Formula, Symmetry, Functional, Remark, Energy of mixing from ScAgCr2O8 and ScAgW2O8 in the I-4m2 structure [meV/atom]
Sc₂Ag₂CrW₃O₁₆, "P4̄m2, No. 115", PBEsol, doubtful: the cell and its end members may not have kept one structure, -18.03